First-principles data

Within DFT (r2SCAN), MgNi3C in Pm-3m is found to have an electric field gradient V_zz at Mg of 0.00 ×10²¹ V/m², an electric field gradient V_zz at Ni of 1.86 ×10²¹ V/m², an electric field gradient asymmetry η at the nickel nucleus of 0.00, a modulus of the nickel nuclear quadrupole coupling e²Qq/h of 7.28 MHz, a highest-frequency Ni NQR line of 3.64 MHz and an electric field gradient V_zz at C of 0.00 ×10²¹ V/m².
Within DFT (r2SCAN), K5NpO4(O2)2 in I-4 is found to have a VB1–VB2 splitting of 0.00 eV.
CsIrO8V2 in P-3 was studied in DFT (r2SCAN), where its ΔH_f equals -1.99 eV per atom.
HInSSe in Cmc2_1 was studied in r2SCAN+rVV10, where its electric field gradient V_zz at In equals 6.85 ×10²¹ V/m², its electric field gradient asymmetry η at the indium nucleus equals 0.08, its modulus of the indium nuclear quadrupole coupling e²Qq/h equals 128 MHz, its highest-frequency In NQR line equals 21.3 MHz, its electric field gradient V_zz at H equals 1.90 ×10²¹ V/m² and its electric field gradient asymmetry η at the hydrogen nucleus equals 0.03.